Simulation summary

An In atom (bonded to 6 O; 3.81 Å from the defect) at an O vacancy holding one H (charge +1; as H on metal; the missing O was bonded to 2 In and 2 Zn; nearest metals Zn at 1.9 Å, In at 2.2 Å, In at 2.3 Å, Zn at 2.7 Å and In at 3.8 Å) in non-crystalline In-Zn oxide of metal composition In:Zn = 5:1 was studied in LAK on r²SCAN geometries (remark: such values missed their lab check, which had only other elements; a learned potential made the glass; the sign means little, as η is near 1), where its indium-115 quadrupolar coupling C_Q equals -182 MHz.
Within HSE06 on r²SCAN geometries, an In atom (bonded to 5 O; 3.69 Å from the defect) at interstitial H (charge +1; as a hydroxyl; nearest metals In at 2.7 Å, Zn at 2.9 Å, In at 3.0 Å, Zn at 3.0 Å and In at 3.0 Å) in a-InGaZnO (In:Ga:Zn = 2:2:1) (remark: such values missed their lab check, which had only other elements; a learned potential made the glass; includes a lasting rearrangement of the glass) is found to have an indium-115 quadrupolar coupling C_Q of -120 MHz.
Within LAK on r²SCAN geometries, an In atom (bonded to 5 O; to 6 O without the defect; 2.54 Å from the defect) at an O vacancy with one H 2.4 Å away (charge -1; as H on metal; the missing O was bonded to 1 In, 1 Ga and 2 Zn; the metals nearest to the vacant site are In at 1.7 Å, In at 1.9 Å, Ga at 2.5 Å, In at 2.5 Å and In at 3.4 Å) in amorphous In-Ga-Zn oxide (In:Ga:Zn = 3:2:1) (remark: such values missed their lab check, which had only other elements; a learned potential made the glass; it may ionize in a larger cell; metals trap two of the electrons, and in HSE06 such forms are almost never as stable as charge +1) is found to have an indium-115 quadrupolar coupling C_Q of 291 MHz.
An In atom (bonded to 5 O at 2.06 to 2.30 Å) in non-crystalline In-Zn oxide of metal composition In:Zn = 1:3 (undefected host, quenched structure no. 5) was studied in LAK on r²SCAN geometries (remark: such values missed their lab check, which had only other elements; a learned potential made the glass), where its indium-115 quadrupolar coupling C_Q equals -256 MHz.
An In atom (with a share of the trapped electrons; neighbours O at 2.04, 2.10, 2.29 and 2.36 Å; nearest metal In at 2.66 Å; 2.27 Å from the defect) at an O vacancy (charge 0; the missing O was bonded to 3 In; nearest metals In at 1.5 Å, In at 2.3 Å, In at 2.8 Å, In at 3.8 Å and In at 3.9 Å) in a-InGaZnO (In:Ga:Zn = 4:1:1) was studied in LAK on r²SCAN geometries (remark: such values missed their lab check, which had only other elements; a learned potential made the glass; includes a lasting rearrangement of the glass), where its indium-115 quadrupolar coupling C_Q equals 265 MHz and its ηQ equals 0.55.
Within HSE06 on r²SCAN geometries, an In atom (bonded to 5 O; to 6 O without the defect; 2.00 Å from the defect) at an O vacancy (charge +2; the missing O was bonded to 2 In and 1 Ga; nearest metals In at 2.0 Å, Ga at 2.1 Å, Ga at 2.5 Å, In at 2.7 Å and Ga at 3.3 Å) in amorphous InGaZnO4 (cooled at 3 K/ps) (remark: such values missed their lab check, which had only other elements; a learned potential made the glass) is found to have an indium-115 quadrupolar coupling C_Q of 342 MHz.
An In atom (bonded to 6 O; 2.55 Å from the defect) at interstitial H (charge +1; as a hydroxyl; nearest metals In at 2.6 Å, In at 2.7 Å, In at 2.7 Å, Zn at 2.9 Å and Ga at 2.9 Å) in a-InGaZnO (In:Ga:Zn = 5:1:6) was studied in HSE06 on r²SCAN geometries (remark: such values missed their lab check, which had only other elements; a learned potential made the glass; includes a lasting rearrangement of the glass), where its indium-115 quadrupolar coupling C_Q equals 134 MHz.
An In atom (bonded to 5 O at 2.09 to 2.19 Å) in non-crystalline In-Zn oxide of metal composition In:Zn = 1:1 (undefected host, quenched structure no. 6) was studied in LAK on r²SCAN geometries (remark: such values missed their lab check, which had only other elements; a learned potential made the glass), where its indium-115 quadrupolar coupling C_Q equals 323 MHz.
An In atom (bonded to 5 O; 3.54 Å from the defect) at an O vacancy (charge 0; the missing O was bonded to 1 In, 1 Ga and 1 Zn; nearest metals Ga at 1.7 Å, Zn at 1.9 Å, In at 2.4 Å, Zn at 3.0 Å and Zn at 3.5 Å) in a-InGaZnO (In:Ga:Zn = 4:2:3) was studied in HSE06 on r²SCAN geometries (remark: such values missed their lab check, which had only other elements; a learned potential made the glass), where its indium-115 quadrupolar coupling C_Q equals -170 MHz.
Within r2SCAN, an In atom (bonded to 6 O; 3.62 Å from the defect) at interstitial H (charge +1; as a hydroxyl; nearest metals In at 2.7 Å, In at 2.7 Å, In at 2.9 Å, Zn at 3.1 Å and In at 3.1 Å) in amorphous In-Ga-Zn oxide (In:Ga:Zn = 10:1:1) (remark: such values missed their lab check, which had only other elements; a learned potential made the glass) is found to have an indium-115 quadrupolar coupling C_Q of 130 MHz and a ηQ of 0.23.
An In atom (bonded to 5 O; 3.39 Å from the defect) at an O vacancy holding two H (charge 0; as two H on metals; the missing O was bonded to 1 In, 1 Ga and 1 Zn; nearest metals Zn at 2.1 Å, Ga at 2.2 Å, In at 2.6 Å, Ga at 2.8 Å and Zn at 3.1 Å) in a-InGaZnO (In:Ga:Zn = 1:4:1) was studied in LAK on r²SCAN geometries (remark: such values missed their lab check, which had only other elements; a learned potential made the glass), where its indium-115 quadrupolar coupling C_Q equals 311 MHz.
An In atom (bonded to 6 O at 2.16 to 2.27 Å) in non-crystalline In-Zn oxide of metal composition In:Zn = 1:2 (undefected host, quenched structure no. 3) was studied in r²SCAN with semicore states (remark: such values missed their lab check, which had only other elements; a learned potential made the glass), where its indium-115 quadrupolar coupling C_Q equals 120 MHz.
Within r2SCAN, an In atom (bonded to 6 O; 2.77 Å from the defect) at interstitial H (charge +1; as a hydroxyl; nearest metals Ga at 2.4 Å, Ga at 2.5 Å, Ga at 2.6 Å, In at 2.8 Å and Ga at 2.8 Å) in non-crystalline In-Ga oxide of metal composition In:Ga = 1:5 (remark: such values missed their lab check, which had only other elements; a learned potential made the glass) is found to have an indium-115 quadrupolar coupling C_Q of -120 MHz and a ηQ of 0.76.
Within HSE06 on r²SCAN geometries, an In atom (bonded to 6 O; 3.54 Å from the defect) at interstitial H (charge -1; as a hydroxyl; nearest metals In at 2.6 Å, In at 2.7 Å, In at 2.7 Å, In at 2.9 Å and In at 3.5 Å) in am-In2O3 (remark: such values missed their lab check, which had only other elements; a learned potential made the glass; it may ionize in a larger cell; metals trap two of the electrons, and in HSE06 such forms are almost never as stable as charge +1; includes a lasting rearrangement of the glass) is found to have an indium-115 quadrupolar coupling C_Q of 102 MHz.
An In atom (neighbours O at 2.14, 2.17, 2.25, 2.25 and 2.28 Å; H at 1.84 Å; nearest metal Ga at 3.02 Å; 1.84 Å from the defect) at an O vacancy holding two H (charge +2; as one H on metal and a hydroxyl; the missing O was bonded to 4 In; nearest metals In at 2.1 Å, In at 2.5 Å, In at 2.6 Å, In at 3.1 Å and In at 3.7 Å) in amorphous In-Ga-Zn oxide (In:Ga:Zn = 3:1:1) was studied in HSE06 on r²SCAN geometries (remark: such values missed their lab check, which had only other elements; a learned potential made the glass), where its indium-115 quadrupolar coupling C_Q equals -199 MHz and its ηQ equals 0.37.
Within r2SCAN, an In atom (bonded to 5 O and 1 H; to 7 O without the defect; 2.44 Å from the defect) at an O vacancy holding one H (charge +1; as H on metal; the missing O was bonded to 1 In and 2 Ga; nearest metals Ga at 1.9 Å, Ga at 2.5 Å, In at 2.6 Å, In at 2.9 Å and Ga at 3.6 Å) in non-crystalline In-Ga oxide of metal composition In:Ga = 2:1 (remark: such values missed their lab check, which had only other elements; a learned potential made the glass) is found to have an indium-115 quadrupolar coupling C_Q of 249 MHz and a ηQ of 0.69.
Within LAK on r²SCAN geometries, an In atom (bonded to 6 O; 3.71 Å from the defect) at interstitial H (charge -1; as H on metal; nearest metals Zn at 1.7 Å, In at 1.9 Å, In at 2.7 Å, In at 3.3 Å and Ga at 3.3 Å) in a-InGaZnO (In:Ga:Zn = 5:1:3) (remark: such values missed their lab check, which had only other elements; a learned potential made the glass; usually not the lowest form at this charge) is found to have an indium-115 quadrupolar coupling C_Q of 60 MHz.
An In atom (bonded to 5 O at 2.05 to 2.27 Å) in non-crystalline In-Zn oxide of metal composition In:Zn = 2:1 (undefected host, quenched structure no. 8) was studied in r²SCAN with semicore states (remark: such values missed their lab check, which had only other elements; a learned potential made the glass), where its indium-115 quadrupolar coupling C_Q equals 218 MHz.
An In atom (neighbours O at 2.14, 2.15, 2.19 and 2.25 Å; H at 1.76 Å; nearest metal Ga at 3.22 Å; 1.76 Å from the defect) at an O vacancy holding one H (charge -1; as H on metal; the missing O was bonded to 1 In, 1 Ga and 1 Zn; nearest metals Zn at 1.7 Å, Ga at 1.9 Å, In at 2.6 Å, Ga at 3.0 Å and Ga at 3.4 Å) in a-InGaZnO (In:Ga:Zn = 1:2:1) was studied in r2SCAN (remark: such values missed their lab check, which had only other elements; a learned potential made the glass; it may ionize in a larger cell; metals trap two of the electrons, and in HSE06 such forms are almost never as stable as charge +1), where its indium-115 quadrupolar coupling C_Q equals -328 MHz and its ηQ equals 0.49.
Within r2SCAN, an In atom (bonded to 4 O; to 5 O without the defect; 2.14 Å from the defect) at an O vacancy holding one H (charge -1; as H on metal; the missing O was bonded to 2 In and 2 Zn; nearest metals Zn at 1.7 Å, Zn at 2.0 Å, In at 2.1 Å, In at 2.1 Å and In at 3.1 Å) in a-InGaZnO (In:Ga:Zn = 1:1:2) (remark: such values missed their lab check, which had only other elements; a learned potential made the glass; it may ionize in a larger cell; metals trap two of the electrons, and in HSE06 such forms are almost never as stable as charge +1) is found to have an indium-115 quadrupolar coupling C_Q of -185 MHz and a ηQ of 0.43.
An In atom (bonded to 5 O and 1 H; to 6 O without the defect; 1.96 Å from the defect) at an O vacancy holding one H (charge +1; as H on metal; the missing O was bonded to 1 In, 1 Ga and 1 Zn; nearest metals Zn at 1.9 Å, In at 2.2 Å, In at 3.0 Å, Zn at 3.1 Å and Zn at 3.1 Å) in a-InGaZnO (In:Ga:Zn = 2:1:3) was studied in r2SCAN (remark: such values missed their lab check, which had only other elements; a learned potential made the glass; includes a lasting rearrangement of the glass), where its indium-115 quadrupolar coupling C_Q equals -261 MHz and its ηQ equals 0.71.
Within r²SCAN with semicore states, an In atom (bonded to 5 O at 2.05 to 2.30 Å) in amorphous In-Ga oxide (In:Ga = 3:1) (defect-free, quenched sample 6) (remark: such values missed their lab check, which had only other elements; a learned potential made the glass; the sign means little, as η is near 1) is found to have an indium-115 quadrupolar coupling C_Q of 293 MHz.
An In atom (bonded to 5 O; 3.26 Å from the defect) at an O vacancy holding one H (charge -1; as H on metal; the missing O was bonded to 1 In and 2 Zn; nearest metals Zn at 1.8 Å, Zn at 2.0 Å, In at 2.1 Å, In at 3.3 Å and Ga at 3.4 Å) in amorphous In-Ga-Zn oxide (In:Ga:Zn = 3:1:2) was studied in r2SCAN (remark: such values missed their lab check, which had only other elements; a learned potential made the glass; it may ionize in a larger cell; metals trap two of the electrons, and in HSE06 such forms are almost never as stable as charge +1), where its indium-115 quadrupolar coupling C_Q equals -179 MHz and its ηQ equals 0.21.
An In atom (bonded to 5 O; 3.76 Å from the defect) at an O vacancy holding one H (charge -1; as H on metal; the missing O was bonded to 3 In and 1 Ga; nearest metals Ga at 1.8 Å, In at 2.2 Å, In at 2.4 Å, In at 2.7 Å and Ga at 2.8 Å) in non-crystalline In-Ga oxide of metal composition In:Ga = 1:2 was studied in r2SCAN (remark: such values missed their lab check, which had only other elements; a learned potential made the glass; metals trap two of the electrons, and in HSE06 such forms are almost never as stable as charge +1; includes a lasting rearrangement of the glass), where its indium-115 quadrupolar coupling C_Q equals -231 MHz and its ηQ equals 0.89.